Simulation summary

DFT (PBEsol) predicts that chlorine at an interstitial site in wurtzite beryllia [#186] (in the lowest form on its migration path) (remark: a rival form or path lies close; not checked against measurements) has a relaxation volume (charge -1, Fermi level at the valence band top) of 26.9 Å³ and a relaxation volume (charge -1, Fermi level at the conduction band bottom) of 19.2 Å³.
RPBE-D3//r2SCAN+rVV10 predicts that TiCl4 adsorbed on fluorinated hexagonal La2O3(0001), with 15.0 F per nm² (coverage 0.83 per nm², intact) (remark: not checked against measurements; one of several forms of this termination; the surface is metastable, as it has a lower form) has an adsorption energy (negative if bound) of -0.42 eV.